Task: estimate the DFT (r2SCAN) result for C at the asymmetric 52.2° grain boundary (3 -4 0)/(2 -11 10) (Σ75) in fcc Ir (lowest arrangement found, 3.61 solute atoms per nm²).
Answer: shortest C-Ir distance 1.94 Å, mean Bader charge of the C solute atoms -0.51 e and mean Voronoi volume of the C solute atoms 11.2 Å³